- Ge7 Hf1 N8 O4 in Imm2, orthorhombic: HSE (remark: doubtful) heat of formation -0.51 eV per atom
- Fe3Cu2Co2 in C2/m: GGA-PBEsol heat of formation 0.12 eV per atom
- Ba4Pd in Fdd2: GGA-PBEsol heat of formation -0.25 eV per atom
- AgCu3Bi3 in I4mm: r²SCAN+SOC heat of formation 0.27 eV per atom
- Ag1 Al1 In2 La1 in I-4m2, tetragonal: GGA-PBEsol heat of formation -0.36 eV per atom
- Hg3 Mg1 S4 in R3m, rhombohedral: revTPSS (remark: doubtful: it includes the strain energy of another functional's geometry) heat of formation -0.42 eV per atom
- Al2 Ga1 In1 N4 in C2/m, monoclinic: PET-OMat-S (machine-learned potential) heat of formation -0.47 eV per atom
- Hf4NbC4 in I4/m: DFT-LDA (remark: doubtful: it includes the strain energy of another functional's geometry) heat of formation -0.85 eV per atom
- Ga2 In2 S3 Se1 in R3m, rhombohedral: HSE06+D3(BJ) heat of formation -0.70 eV per atom
- Ni1 Pt2 Zr3 in P2_1/m, monoclinic: SevenNet-0 (machine-learned potential) heat of formation -0.84 eV per atom
- Ag5 Sr1 Y4 in P4/mmm, tetragonal: HSE heat of formation -0.32 eV per atom
- KLiCdSe2 in C2/m: SevenNet-0 (machine-learned potential) heat of formation -1.03 eV per atom
- La4PTe2O in P2/m: MACE-MPA-0 (machine-learned potential) heat of formation -1.87 eV per atom
- Co2 Ga1 Sn1 Zn2 in Amm2, orthorhombic: MACE-MPA-0 (machine-learned potential) heat of formation -0.13 eV per atom
- Au1 Bi3 Na2 S8 Zr1 in C2/m, monoclinic: WC (remark: doubtful: it includes the strain energy of another functional's geometry) heat of formation -0.80 eV per atom
- Fe2 Ni9 Pt1 in Cmmm, orthorhombic: GGA-PBEsol heat of formation -0.06 eV per atom
- Na2 Ni1 O3 in C2/m, monoclinic: GGA-PBEsol heat of formation -1.23 eV per atom
- Ba1 Pb1 Se6 Ta2 in P4/mmm, tetragonal: HSE (remark: doubtful: it includes the strain energy of another functional's geometry) heat of formation -0.84 eV per atom
- As4 S3 Se2 in C2/c, monoclinic: PET-MAD-S 1.6+D3(BJ) (machine-learned potential) heat of formation -0.12 eV per atom
- Hf2 S5 Se3 Sn2 in P3m1, trigonal: TM (remark: doubtful: it includes the strain energy of another functional's geometry) heat of formation -1.03 eV per atom
- Pu1 Sn1 in Fm-3m, cubic: MACE-MPA-0 (machine-learned potential) (remark: not the ground state) heat of formation -0.07 eV per atom
- Ni7 Pt2 in P-31m, trigonal: GAM heat of formation 0.00 eV per atom
- Bi1 In2 Se1 in R-3m, rhombohedral: MACE-MPA-0 (machine-learned potential) heat of formation -0.18 eV per atom
- Bi1 Li3 S4 in I4/mmm, tetragonal: PET-MAD-S 1.6 (machine-learned potential) heat of formation -0.78 eV per atom